Simulation summary

| compound | symmetry | theory | remark | result |
|---|---|---|---|---|
| hafnium trichloride | P6₃/mcm, no. 193 | r2SCAN+rVV10//rev-vdW-DF2 | not checked against measurements; has imaginary modes; open d shells are described poorly without a U | harmonic-phonon reaction enthalpy for formation from solid Hf and Cl₂ gas (298 K, 1 bar) -2.001 eV atom⁻¹ |
| V₇Al₄₅ | C2/m, no. 12 | RPBE//rev-vdW-DF2 | - | heat of formation at 298 K from harmonic phonons -0.149 eV atom⁻¹ |
| MnP-type PdSi | Pnma | optB88-vdW//rev-vdW-DF2 | counts from a falsely ferromagnetic state of an element | heat of formation at 298 K from harmonic phonons -0.452 eV atom⁻¹ |
| Rh₂B | Pnma, no. 62 | rev-vdW-DF2 | not checked against measurements | heat of formation at 298 K from harmonic phonons -0.213 eV atom⁻¹ |
| Cu4Al | P213 | rev-vdW-DF2 | - | heat of formation at 298 K from harmonic phonons -0.114 eV atom⁻¹ |
| L10 PtZn | - | r2SCAN+rVV10//rev-vdW-DF2 | not checked against measurements | heat of formation at 298 K from harmonic phonons -0.629 eV atom⁻¹ |
| tungsten pentachloride | C2/m, no. 12 | rev-vdW-DF2 | not checked against measurements; open d shells are described poorly without a U | harmonic-phonon reaction enthalpy for formation from solid W and Cl₂ gas (298 K, 1 bar) -0.991 eV atom⁻¹ |
| cubic Hf3N4 | I-43d | rev-vdW-DF2 | not checked against measurements | harmonic-phonon reaction enthalpy for formation from solid Hf and N₂ gas (298 K, 1 bar) -1.718 eV atom⁻¹ |